First-principles data

According to WC, Li$_{2}$TaNbO$_{6}$ (No. 146) has a calculated band gap of 3.39 eV.
According to PBE0@PBE, BiSbSeTe$_{2}$ (No. 160) has a calculated band gap of 0.89 eV.